Calculations on a neutral vacant Pt site in TiPtS2Se2 (Pm, no. 6) (24-site supercell, all Δμ = 0 relative to the elemental phases) with r2SCAN+rVV10 yield an E_f of 2.55 eV.
With DFT-PBEsol, we obtain for Pd7Ni5(100) surface (C2/m, no. 12) (16.3 Å thick film) a DOS near E_F (about ±0.2 eV) of 1.578 states/eV per atom, a spin polarization around the Fermi energy of -69.52 % and a largest on-site spin moment of 0.889 μB.
With hybrid DFT (HSE06), we obtain for a neutral H interstitial defect in ZrTi2N3 (P-3m1, no. 164) (48-atom host supercell) a DOS near E_F (about ±0.4 eV) of 0.306 states/eV per atom.
With DFT-PBEsol, we obtain for a thin film exposing the (101) face of Ti3TaMn2 (about 11 Å thick, orientation given in the ordered crystal's axes, with chromium in place of the outermost manganese) a DOS near E_F (about ±0.2 eV) of 0.958 states/eV per atom, a spin polarization around the Fermi energy of -6.36 % and a largest on-site spin moment of 2.719 μB.
With DFT (r2SCAN), we obtain for Y3Se2(10-11) surface (R-3c, no. 167) (8.5 Å thick film) a calculated electronic band gap of 0.00 eV.
With PET-MAD-S 1.6 (machine-learned potential), we obtain for Pd2CuAl(100) surface (I4/mmm, no. 139) (10.0 Å thick film) a surface formation energy of 1.68 J/m2.
With DFT-PBEsol, we obtain for Y2Sb(100) surface (I4/mmm, no. 139) (6.6 Å thick film) a workfunction of 3.15 eV.
Calculations on Fe2Co3Ni2 (R3m, no. 160) with PET-OMat-S (machine-learned potential) yield an elastic constant C44 of 48.92 GPa, an isotropic Poisson ratio (VRH) of 0.326, a speed of sound (longitudinal, polycrystalline) of 5.316 km s⁻¹, a speed of sound (shear waves, polycrystal) of 2.700 km s⁻¹ and a θ_D from elastic constants of 404.4 K.
With hybrid DFT (HSE06), we obtain for Nb5Cr4Fe(101) surface (P4/mmm, no. 123) (9.0 Å thick film) a workfunction of 3.88 eV.
Calculations on MgZnS2(010) surface (Pmc21, no. 26) (20.3 Å thick film) with r2SCAN+D3(BJ) yield a calculated electronic band gap of 3.19 eV.
Calculations on Zn substituting for Cu in PtAgCuAl3 (Pmm2) (1 in 4) with v2-sregTM yield a DOS near E_F (about ±0.4 eV) of 0.396 states/eV per atom.
Calculations on Sn-site Sb in La4SnSe3 (I4/mmm, no. 139) (1/4 substitution) with MACE-MPA-0 (machine-learned potential) yield a substitution energy E_sub of -0.92 eV.
Calculations on ZrHf2Se6 (P-31m) with r2SCAN+D3(BJ) yield a bulk modulus of 35 GPa.
With SevenNet-l3i5 (machine-learned potential), we obtain for CoNi3Pt4 (P1) a formation energy per atom of -0.05 eV atom⁻¹.
With mBEEF, we obtain for Sn-site Ga in RbSn2Cl5 (I4/mcm, no. 140) (dopant: Ga, 25%) a total spin moment per cell of 0.999 μB and a largest on-site spin moment of 0.417 μB.
With DFT (r2SCAN), we obtain for Mo3W3Si2 (R32, no. 155) a DOS near E_F (about ±0.4 eV) of 0.434 states/eV per atom, a Voigt–Reuss–Hill shear modulus of 147.9 GPa, a Hill Young's modulus E_H of 377.4 GPa, a mixing enthalpy with respect to Pm-3n Mo3Si and Pm-3n W3Si of -3.352 meV/atom, an isotropic Poisson ratio (VRH) of 0.276 and a speed of sound (longitudinal, polycrystalline) of 6.147 km s⁻¹.
With MACE-MPA-0 (machine-learned potential), we obtain for La3Pt2NiZnSn2(010) surface (Amm2, no. 38) (19.4 Å thick film) a surface formation energy of 0.86 J/m2.
With vdW-DF3-opt1, we obtain for Sr3CaZn2(110) surface (P4/mmm, no. 123) (5.5 Å thick film) (remark: doubtful) a DOS near E_F (about ±0.2 eV) of 0.943 states/eV per atom.
Calculations on Ca3Ag2Zn7 (R-3m, no. 166) with DFT-PBEsol yield a bulk modulus of 65 GPa.
Calculations on La4SnPb3O4 (I4mm) with HISS yield a volume of 23.9 Å³/atom.
Calculations on VFe2S4 (Cm, no. 8) with PBEsol+SOC (remark: doubtful: a missing or small moment may come from starting with too little spin, or none) yield a DOS near E_F (about ±0.4 eV) of 0.739 states/eV per atom.
Calculations on Ta3In (P4/mmm, no. 123) with DFT (r2SCAN) yield a cell length a of 3.431 Å, a lattice constant c of 6.354 Å, a mass per unit volume of 14.60 g/cm^3, an average nearest-neighbor distance of 2.869 Å and an average distance from Ta to its 8 nearest neighbors of 2.877 Å.
With PBEsol+DMFT, we obtain for a neutral O vacancy (next to 1 Mn, 3 Na and 2 Sn) in Na2MnSnO4 (P2/m) (32-atom cell) a maximum long-time d-shell magnetic moment in the paramagnetic phase of 4.811 μB and a highest instantaneous on-site magnetic moment of the d electrons of 4.831 μB.
With hybrid DFT (HSE06), we obtain for c-BP(110) surface (19.2 Å thick film) (remark: doubtful: the result may have an error that comes from the set-up or the analysis) an EA of 4.77 eV.